Computed values

DFT-PBE run on rock-salt SnSe in Fm-3m, (001) surface, 14.9 Å film (remark: doubtful: the gap is so narrow that the bands may be crossed or inverted) finished: theoretical energy gap = 0.07 eV [experiment: bulk SnSe (orthorhombic, Pnma): band gap = 0.9 eV]
DFT (LDA) run on Mg3Au, (0001) film, about 8 Å thick, with Sc for the outermost Mg finished: theoretical energy gap = 0.00 eV